DFT results

Crystal  Symmetry  Case  Theory  Remark  Result
Sc–Ta pair (neutral atoms, isolated)  -  lowest-energy state found, with respect to the isolated atoms  scalar-relativistic r²SCAN  not checked against measurements  E_int at R = 0.3 Å 8670.5 eV; E_int at R = 0.35 Å 5779.3 eV; E_int at R = 0.4 Å 3953.9 eV; E_int at R = 0.45 Å 2755.9 eV; E_int at R = 0.5 Å 1968.9 eV; E_int at R = 0.6 Å 1076.4 eV
reduced-density amorphous InGaZnO4 (ρ = 5.53 g cm⁻³)  -  In atom (neighbours O at 2.06, 2.13, 2.14, 2.19 and 2.22 Å; nearest metal Ga at 3.00 Å; 3.96 Å from the defect) at an O vacancy (charge +2; the missing O was bonded to 3 In and 1 Ga; nearest metals In at 1.7 Å, Ga at 2.5 Å, In at 2.5 Å, In at 2.6 Å and Zn at 3.0 Å)  LAK ΔSCF on r²SCAN geometries  not checked against measurements; a learned potential made the glass; includes a lasting rearrangement of the glass; without the cell's charged background, about 0.2 eV higher per unit of positive charge  In 3d chemical shift in binding energy, referenced to the average of all In sites in the defect-free film 0.19 eV
thermal ALD of RuAl on Al-terminated RuAl(100) from Ru(acac)2(CO)2, then Al(CH3)2Cl, then H2  -  doses: 10 Pa for 2 s then 100 Pa for 10 s then 100 Pa for 10 s, with 5 s purges, acac: acetylacetonate  a mean-field microkinetic model on RPBE//rev-vdW-DF2 (worse than guessing on published processes)  this model missed its lab check; the model has no sink for the precursor's carbon, so any that stays limits growth; saturation is unsure, as dense layers rebuild the surface; no growth of RuAl, with solid Al2O3 favoured; that may be false, as this functional puts deposition too far uphill; not yet steady  net per-cycle Al growth at 200 °C 0.014 atoms/nm²; net per-cycle Ru growth at 200 °C 0.00 atoms/nm²
the reaction Ti(CH3)Cl3* → Ti(CH3)Cl2* + Cl* on Al-terminated γ-TiAl(110)  -  -  harmonic transition-state theory on rev-vdW-DF2  this method missed its lab check on barriers  log10 of the forward rate constant in s⁻¹ at 200 °C 7.8; log10 of the forward rate constant in s⁻¹ at 300 °C 8.8; log10 of the forward rate constant in s⁻¹ at 400 °C 9.5; lg(k_rev/s⁻¹) at 300 °C, site-normalised, unit coverages 12.1; log₁₀ of the surface reaction probability per collision from the gas phase at 300 °C 0.0
vitreous Al2SiO5  -  reaction Al-O + HF → Al-F + H-O of one molecule with one Al-O bond, at one representative 1.8 Å Al–O bond, attacked Al coordinated by 4 O, leaving O by 1 Si and 2 Al at 92° and 138° to that bond  r²SCAN+rVV10  this method missed its lab check on reaction energies; a learned potential made the glass; the search is unsure in glasses with a metal  Δ_rE relative to the infinitely separated molecule and glass, negative if exoergic 0.04 eV
SiMe3(NMe2) adsorbed on a free monolayer of WS2  -  coverage 0.72 per nm², intact  ωB97M-V//r²SCAN+rVV10  not checked against measurements  binding energy to the surface (negative if bound) -0.66 eV
amorphous indium-gallium oxide (1:5 In:Ga)  -  Ga atom (bonded to 5 O; to 4 O without the defect; 3.89 Å from the defect) at an O vacancy holding one H (charge -1; as H on metal; the missing O was bonded to 3 Ga; nearest metals Ga at 2.1 Å, Ga at 2.2 Å, Ga at 2.3 Å, Ga at 3.1 Å and Ga at 3.7 Å)  r²SCAN  such values missed their lab check; a learned potential made the glass; metals trap two of the electrons, and in HSE06 such forms are almost never as stable as charge +1; includes a lasting rearrangement of the glass  nuclear quadrupole coupling constant C_Q of ⁷¹Ga 23.9 MHz; η_Q 0.39
gaseous TeHCl  -  name: chlorohydridotellurium  ωB97X-D3(BJ)  -  E_ZPE 0.204 eV
Cu  Fm-3m  Mn impurity on the (111) surface, Mn substituting for a mid-terrace surface Cu atom on unreconstructed vicinal (332), close-packed B-type steps (triangular microfacet), terrace width 11.7 Å, one Mn per 7.6 Å of step  GGA-PBEsol  converged only to about 0.04 eV  change in work function (Φ − Φ_clean) 0.02 eV
an isolated pair of neutral Ru atoms  -  lowest electronic state found  scalar-relativistic r²SCAN  -  ΔE from the lowest to the next-lowest electronic configuration found at R = 1.4 Å 0.40 eV; ΔE from the lowest to the next-lowest electronic configuration found at R = 1.5 Å 0.59 eV; ΔE from the lowest to the next-lowest electronic configuration found at R = 1.6 Å 0.67 eV; ΔE from the lowest to the next-lowest electronic configuration found at R = 1.8 Å 0.15 eV; ΔE from the lowest to the next-lowest electronic configuration found at R = 2 Å 0.33 eV
clean Si0.5Ge0.5(001)-2×1  -  reaction SiH2Cl2(g) → SiHCl2* + H* (dissociative adsorption) at the two atoms of one dimer (bare Si and bare Si), 2.46 nm² cell  r²SCAN+rVV10  this method missed its lab check on barriers; one random arrangement of the alloy  activation barrier relative to the adsorbed state 0.18 eV; energy of the transition state above the separated reactants -0.22 eV; reverse activation energy 2.12 eV; overall barrier height, largest energy difference between any state and a later, higher one 0.18 eV
HF-induced splitting of SiF3-OSi(OH)F2 (SiO2 model cluster) at its Si–O bond under aqueous conditions  -  3 extra explicit H2O, [etchant] = 1 M, associative pathway  ωB97M-V/C-PCM//B3LYP-D4  this method missed its lab check  G_TS4 − ΣG(isolated reactants) at 25 °C (cleavage of the Si–O bond and transfer of H) 20.0 kJ/mol; relative Gibbs energy of the post-reaction complex (25 °C, separated reactants as zero) 23.2 kJ/mol
S–Ni pair (neutral atoms, isolated)  -  lowest-lying state found, classical elastic scattering, repulsive part of the interaction, vs. relative kinetic energy  scalar-relativistic r²SCAN  not checked against measurements  σ_m at 100 eV 2.84 Å²; σ_m at 300 eV 1.75 Å²; σ_m at 1000 eV 0.921 Å²; σ_m at 3000 eV 0.434 Å²
α-Si2W  -  monocrystalline with (110) top facet, current flow along [1-11], zero surface specularity  r²SCAN + a Boltzmann size-effect model  not checked against measurements; its bulk resistivity comes from a calculation that missed its lab check  resistivity at 295 K for a film thickness of 5 nm 30.2 micro-ohm cm; resistivity at 295 K for a film thickness of 10 nm 21.3 micro-ohm cm; resistivity at 295 K for a film thickness of 20 nm 16.0 micro-ohm cm
cleavage of the Al-O bond in Al(OH)2(H2O)-OSi(OH)3 (a model cluster for Al silicate) by aqueous HCl  -  3 more waters included explicitly, 1 mol dm⁻³ etchant with its components already associated, metal first takes up the new ligand  DLPNO-CCSD(T)/CBS//B3LYP-D4 plus ωB97M-V/SMD solvation  this method missed its lab check; the change with temperature is unreliable; the metal has fewer neighbors than in many solids, so may react far more easily than its film; the metal may hold too few waters; ωB97M-V's barriers on metals are below measured ones; forms with a further bridge, which can be much lower, were left out  log10 of the Eyring rate constant per bond (s⁻¹) at 80 °C and 1 M preassociated etchant 5.4
monoclinic (P21/c) HfO2 with Pr on 12.5% of the cation sites and compensating vacancies on 3.12% of the O sites  -  stress-free, one quasi-random Hf28Pr4O62 cell  LDA  not checked against measurements  shortest lattice parameter of the pseudocubic cell 5.122 Å; intermediate pseudocubic lattice constant 5.184 Å; longest pseudocubic lattice constant 5.263 Å
monoclinic HfO2  -  Ru-on-Hf substitution, N↑ − N↓ equivalent to 0 μB at q = -2 and 1 μB at q = -3  HSE  one charge is never the lowest (negative U)  ΔQ (-2/-3) 13.00 amu^½ Å; maximum atomic displacement between charge states -2 and -3 1.20 Å
A-type La2O3  -  La vacancy, N↑ − N↓ equivalent to 1 μB at q = -2 and 0 μB at q = -3  HSE  one charge is never the lowest (negative U); such energies were too low in their lab check  vertical emission energy for radiative capture of an electron by the defect in charge state -2 2.80 eV
free monolayer of WSe2  -  -  r²SCAN+rVV10  a thin slab's edges, which may be those of its other face  E_VBM − E_vac -5.35 eV; E_C relative to E_vac -3.65 eV
gas-phase dissociative ionization e⁻ + SiMe3(OPh) → SiMe3⁺ + OPh + 2 e⁻  -  -  r²SCAN-D4//ωB97X-D3(BJ)  not checked against measurements  thermodynamic threshold energy at 0 K 10.32 eV
CaZrO3 perovskite  -  Cc phase under +3% (001) epitaxial strain  r²SCAN+rVV10  not checked against measurements  mean bond distance around Ca 2.413 Å; shortest Ca bond length 2.343 Å; effective number of neighbours coordinating calcium 5.9; max. Ca displacement from ideal site 0.56 Å; mean bond distance around Zr 2.107 Å; shortest Zr bond length 2.049 Å
Hf–W pair (neutral atoms, isolated)  -  lowest electronic state found, interaction energy divided by the bare nuclear Coulomb repulsion  scalar-relativistic r²SCAN  not checked against measurements; lacks spin-orbit coupling, which matters here  V(r)/[Z₁Z₂e²/(4πε₀r)] at a separation of 1.1 Å 0.00218; V(r)/[Z₁Z₂e²/(4πε₀r)] at a separation of 1.2 Å 0.00143; V(r)/[Z₁Z₂e²/(4πε₀r)] at a separation of 1.3 Å 0.000919; V(r)/[Z₁Z₂e²/(4πε₀r)] at a separation of 1.4 Å 0.000576; V(r)/[Z₁Z₂e²/(4πε₀r)] at a separation of 1.5 Å 0.000346; V(r)/[Z₁Z₂e²/(4πε₀r)] at a separation of 1.6 Å 0.000192
XeF2* on rutile TiO2(110) chlorinated with 2.6 on-top and 2.6 bridging Cl per nm²  -  coverage 0.87 × 10¹⁴ cm⁻², molecular state  RPBE-D3//r²SCAN+rVV10  not checked against measurements; depends on the slab's thickness; at best metastable, as a reacted form is lower in r2SCAN+rVV10  binding energy to the surface (negative if bound) -0.69 eV
amorphous SiO2 with 4.1 OH per nm²  -  (cyclopentadienyl)indium adsorbed, 1.45 nm² cell, gas at 10 Pa  transition-state theory on rev-vdW-DF2//r²SCAN+rVV10  not checked against measurements; one patch of a glass that a learned potential made; the reference surface relaxed to a lower form; the slab has a lower form  base-10 logarithm of the equilibrium fractional coverage of the intact adsorbate at 250 °C, without reactions -5.1
clean Si(001)-(2×1) with rebonded SB steps  -  reaction SiHCl3(g) → SiCl3* + H* (dissociative adsorption) at the two atoms of the upper terrace's last dimer (bare Si and bare Si), 4.73 nm² supercell  HSE06-D3(BJ)//r²SCAN+rVV10  not checked against measurements; the steps were kept buckled, though a level form with spins is lower in some methods  adsorption energy of the reactant before it reacts (negative values mean binding) -0.62 eV; reaction energy ΔE, separated reactants → product -2.53 eV
clean Ru(0001) surface  -  reaction Ta(NtBu)(NMe2)3 → C10H26N4Ta* + H* (by C-H scission; Ta(NtBu)(NMe2)3 = (tert-butylimido)tris(dimethylamido)tantalum) at a full inhibitor layer of (dimethylamino)trimethylsilane (bound by SiMe3(NMe2) → SiC5H14N* + ½ H2; 1.9 per nm²), surface cell area 1.57 nm²  rev-vdW-DF2//r²SCAN+rVV10  not checked against measurements; an unconfirmed saddle; the inhibitors move aside, over an unknown barrier  saddle-point energy relative to the isolated reactants 0.92 eV; activation energy from the adsorbed state 1.09 eV; transition-state destabilization by the inhibitor (positive if raised), inhibited minus uninhibited surface at their respective best sites 3.70 eV
gas-phase dissociation Ru(EtCp)Et(CO)2 → Ru(EtCp)(CO)2 + C2H5  -  -  PBE0-D3(BJ)//ωB97X-D3(BJ)  not checked against measurements  bond strength (BDE, 0 K) 2.11 eV
gas-phase reaction Zr(SiMe3)(NMe2)3 → Zr(NMe2)3 + SiMe3  -  -  ωB97M(2)//PBE0-D3(BJ)  not checked against measurements  enthalpy of bond dissociation at 298 K 267.5 kJ/mol
a-InGaZnO (In:Ga:Zn = 1:3:6)  -  Zn atom (bonded to 4 O; 3.83 Å from the defect) at an O vacancy holding one H (charge +1; as H on metal; the missing O was bonded to 1 Ga and 3 Zn; nearest metals Zn at 1.7 Å, Zn at 1.9 Å, Zn at 2.2 Å, Ga at 2.9 Å and Zn at 2.9 Å)  r²SCAN  such values missed their lab check; a learned potential made the glass  QCC C_Q for Zn-67 35.8 MHz; η_Q 0.89
the gas-phase reaction Si(CH3)3(N(CH3)2) + C6H5OH → Si(CH3)3(OC6H5) + HN(CH3)2  -  second reactant: a molecular model of a phenolic hydroxyl; surface modeled: an oxidised carbon mask, or a resist  transition-state theory with Eckart tunneling on ωB97M-V//ωB97X-D3(BJ)  not checked against measurements; part of the path wasn't followed, so the barrier may be higher  log₁₀ of the second-order rate constant (cm³ molecule⁻¹ s⁻¹) in the infinite-pressure limit at 100 °C -23.2; log₁₀ of the second-order rate constant (cm³ molecule⁻¹ s⁻¹) in the infinite-pressure limit at 200 °C -21.8; log₁₀ of the second-order rate constant (cm³ molecule⁻¹ s⁻¹) in the infinite-pressure limit at 300 °C -20.9; log₁₀ of the second-order rate constant (cm³ molecule⁻¹ s⁻¹) in the infinite-pressure limit at 400 °C -20.2
Sc5Ge3  P63/mcm  r2SCAN structure  PBEsol + Boltzmann transport with a constant mean free path  the same calculation in r2SCAN missed its lab check  apparent Hall density at T = 295 K based on the magnitude of the average R_H 0.840 ×10²² cm⁻³; Hall mobility at 295 K divided by the mean free path in nm 2.16 cm² V⁻¹ s⁻¹
an isolated pair of neutral Ar and Rh atoms  -  lowest electronic state found, relative to the separate atoms  scalar-relativistic r²SCAN  not checked against measurements  E_int at R = 0.25 Å 8604.3 eV; E_int at R = 0.3 Å 5720.2 eV; E_int at R = 0.35 Å 3950.8 eV; E_int at R = 0.4 Å 2745.1 eV; E_int at R = 0.45 Å 1969.5 eV; E_int at R = 0.5 Å 1452.6 eV